Simulation summary

At the DFT-LDA level, Sc,W-codoped polar orthorhombic HfO$_{2}$ (Pca2₁) with 6.25% Sc and 3.12% W on the cation sites (zero external stress, random alloy modelled by one Hf$_{29}$Sc$_{2}$WO$_{64}$ SQS) (remark: not checked against measurements) shows a VRH bulk modulus of 231 GPa and a polycrystalline shear modulus in the Hill approximation of 117 GPa. According to hybrid DFT (HSE06), FE-phase HfO$_{2}$ (Pca21) with [Sr] = 6.25% of cation sites, compensating [V_O] = 3.12% of O sites and the dopants filling consecutive cation c-planes one by one (Hf$_{30}$Sr$_{2}$O$_{62}$ supercell, cell shape and volume relaxed to zero stress) (remark: not checked against measurements) has a VRH bulk modulus of 204 GPa and a polycrystalline shear modulus in the Hill approximation of 99 GPa. At the hybrid DFT (HSE06) level, In,Nb-codoped polar orthorhombic ZrO$_{2}$ (Pca2₁) with 6.25% In and 6.25% Nb on the cation sites (zero external stress, random alloy modelled by one Zr$_{28}$In$_{2}$Nb$_{2}$O$_{64}$ SQS) (remark: not checked against measurements) shows a VRH bulk modulus of 192 GPa and a polycrystalline shear modulus in the Hill approximation of 103 GPa. At the DFT (r2SCAN) level, polar orthorhombic (Pca21) HfO2 with Cd on 6.25% of the cation sites and compensating vacancies on 3.12% of the O sites (stress-free, one quasi-random Hf30Cd2O62 cell) (remark: not checked against measurements) shows a VRH bulk modulus of 208 GPa and a polycrystalline shear modulus in the Hill approximation of 102 GPa.